Calculated properties

Q: What does r2SCAN give for O diffusion along the coincidence interface of Ir(111) with TiN(001) (16:11 heterointerface supercell, azimuthal angle 4.3°, misfit strain of 3.6% and 0.3% accommodated in TiN) (remark: this method missed its lab check; an idealized interface)?
A: The ΔE_sub of O relative to the most stable O state there is 0.00 eV and the excess energy of O on an interstitial site over the most favorable O configuration there is 0.27 eV.